Calculated properties

| Crystal | Space group | Theory | Result |
|---|---|---|---|
| KTlRuCl6 | C2, no. 5 | r2SCAN+rVV10 | electron effective mass 17.00 m_e |
| LaSc2Au4Al | R-3m | DFT-r2SCAN | reflectance (450 nm) 44 %; reflectance (550 nm) 55 %; reflectance (633 nm) 64 %; reflectance (650 nm) 65 % |
| GaPaS4 | I41/amd, no. 141 | DFT-r2SCAN | formation energy -1.30 eV/atom |
| C14H13F3O5 | P-1, no. 2 | DFT-HSE06 | theoretical least direct gap 4.96 eV; theoretical band gap with spin-orbit coupling 4.94 eV |
| RbPbMoF6 | Imma, no. 74 | r2SCAN+U | energy above hull 31 meV/atom; density 5.05 g/cm³; formation energy with spin-orbit coupling -2.727 eV/atom |
| Zr2V17 | R-3m, no. 166 | DFT-r2SCAN | plasma frequency 2.37 eV; rms Fermi velocity 1.90 ×10⁵ m/s; resistivity times mean free path 18.3 ×10⁻¹⁶ Ω m²; lowest plasma frequency 2.28 eV; highest plasma frequency 2.54 eV; resistivity times mean free path along best axis 16.8 ×10⁻¹⁶ Ω m² |
| Y4CoBi | P21/c, no. 14 | DFT-r2SCAN | nearest neighbours (Y–Co) 2.81 Å; nearest neighbours (Y–Bi) 3.17 Å |
| Li4Al3Ge3O12Br | P-43n | DFT-r2SCAN | bulk modulus 56 GPa |
| Co7Zn | Fm-3m, no. 225 | r2SCAN+SOC | spin magnetisation 1.65 T |
| Sc3Mg3Co | Fd-3m, no. 227 | DFT-r2SCAN | quadrupole coupling size (Co) 1.63 MHz; highest NQR line (Co) 0.350 MHz |
| NiZn6 | Cmcm, no. 63 | DFT-r2SCAN | bulk modulus 100 GPa |
| La5CTe4 | I4, no. 79 | r2SCAN+rVV10 | interband ε2 (0.5 eV) 19; interband ε2 (0.75 eV) 7.4; interband ε2 (1 eV) 4.1; interband ε2 (1.25 eV) 2.9; interband ε2 (1.5 eV) 2.1; interband ε2 (2 eV) 4.1 |
| BaZnVF7 | P21/c | r2SCAN+U | shear modulus 29.3 GPa; Young's modulus 76.6 GPa; Poisson ratio 0.31; density 4.87 g/cm³; hydrostatic bulk modulus 65.9 GPa; universal anisotropy index 0.43 |
| Pd6Au5Sb | Immm | DFT-HSE06 | theoretical band gap 0.00 eV |
| VClF | C2/m | r2SCAN+U+rVV10 | formation energy -2.24 eV/atom |
| Nb6Mn5Ru | Immm, no. 71 | DFT-r2SCAN | unscreened plasma energy of free electrons 4.80 eV; least unscreened plasma energy over polarisations 4.64 eV; lowest plasmon 10.81 eV; sunlight absorbed by an opaque piece 40 %; daylight through a 10 nm film 9 %; width of hyperbolic range 0.00 eV |